First-principles data

| crystal | space group | system | method | remark | result |
|---|---|---|---|---|---|
| orthorhombic Cu2ZnSnS2Te2 | No. 42 | - | MACE-MPA-0 (machine-learned potential) | - | ΘD (elastic) 211.3 K |
| trigonal W2Ge (tungsten germanide) | No. 164 | - | BEEF-vdW | - | ΔEf 0.3 eV atom⁻¹ |
| Pd3Rh | Pm-3m | on the lattice of Pd3Ag | PBEsol+SOC | doubtful | mean Fermi velocity ⟨vF⟩ 2.417 10⁵ m/s |
| tetragonal intermetallic MgZr4Ag | No. 123 | - | BEEF-vdW | - | ΔEf 0.0 eV atom⁻¹ |